compound; space group; theory; remark; ΔE relative to the I4̄ configuration [meV/atom]
ZnGa2S4; Aem2; PBE; -; 13.57
CuAlSiSe₄; Ama2, #40; PBEsol; doubtful: it includes the strain energy of another functional's geometry; 136.6
CdIn₂Te₄; Fmm2, #42; PBE; -; 3.275
ZnIn₂Se₄; Ama2, #40; PBE; doubtful: it includes the strain energy of another functional's geometry; 11.02
Mg₂SnSiN₄; Ama2, #40; SCAN; doubtful: it includes the strain energy of another functional's geometry; 65.62
In₂GaAlN₄; Fmm2, #42; B3LYP; doubtful: it includes the strain energy of another functional's geometry; 34.62
Ag₂GaAlS₄; Fmm2, #42; LDA; doubtful: it includes the strain energy of another functional's geometry; 33.91
AuGaGeTe₄; Aem2, #39; PBEsol; doubtful: it includes the strain energy of another functional's geometry; 53.09
ZnIn₂S₄; Fmm2, #42; PET-OMat-S (machine-learned potential); -; -1.550
Ag2InAlSe4; Aem2; PBE0; doubtful: it includes the strain energy of another functional's geometry; 42.28
SrCaZrTiO₆; P4/n, #85; PBE; -; 2.336
InGaAl2N4; P1; PET-OMat-S (machine-learned potential); -; 6.094
CdIn₂S₄; Aem2, #39; PET-OMat-S (machine-learned potential); -; 13.52